Computed values

With r2SCAN, we obtain for tetragonal GaZnCo4MoTa in P4/mmm, #123 a magnetic moment of 0.50 μB/atom.
Calculations on CrAuAl2 in P-3m1 with r2SCAN (remark: the magnetic order is undecided) yield a magnetic moment of 0.00 μB/atom.
Calculations on orthorhombic PdSiS3 in Pbam, #55 with rev-vdW-DF2 yield a magnetic moment of 0.00 μB/atom.
Calculations on hexagonal SrAl12O19 (strontium dodecaaluminate) in P6_3/mmc, #194 with r2SCAN yield a magnetic moment of 0.00 μB/atom.
Calculations on monoclinic RuB3 in P2_1/m, #11 with r2SCAN yield a magnetic moment of 0.00 μB/atom.
With r2SCAN+rVV10, we obtain for CuPtMo2S6 in P-3m1 (remark: the magnetic order is undecided) a magnetic moment of 0.00 μB/atom.
With r2SCAN, we obtain for cubic Ir8Co8Sc6Si7 in Fm-3m, #225 (remark: the magnetic order is undecided) a magnetic moment of 0.23 μB/atom.
With r2SCAN+rVV10, we obtain for orthorhombic SnNiSb2S6 in Pmn2_1, #31 a magnetic moment of 0.00 μB/atom.
With r2SCAN+rVV10, we obtain for monoclinic SnPbCs2 in C2/c, #15 a magnetic moment of 0.00 μB/atom.
Calculations on monoclinic W4Cu6O15 in C2/m, #12 with HSE06 yield a magnetic moment of 0.00 μB/atom.
Calculations on half-Heusler RuZrTe with r2SCAN yield a magnetic moment of 0.00 μB/atom.
With optB86b-vdW, we obtain for InAlSe2 in I4/mcm a magnetic moment of 0.00 μB/atom.
With r2SCAN, we obtain for rhombohedral Y2Ba3P4 in R-3, #148 (remark: the magnetic order is undecided) a magnetic moment of 0.02 μB/atom.
With r2SCAN, we obtain for monoclinic SnIrZr2 in P2_1/m, #11 a magnetic moment of 0.00 μB/atom.
Calculations on TaVGe2 in Cmmm with r2SCAN (remark: the magnetic order is undecided) yield a magnetic moment of 0.00 μB/atom.
Calculations on rhombohedral Mg5P2Te2 in R-3m, #166 with r2SCAN+rVV10 yield a magnetic moment of 0.00 μB/atom.